Computed values

| Compound | Symmetry | System | Functional | (111) surface energy γ for the lowest-energy termination at the germanium-rich limit [J m-2] |
|---|---|---|---|---|
| α-PbO2-type GeO2 | Pbcn | face: (1 1 1), rich: Ge | r²SCAN | 0.90 |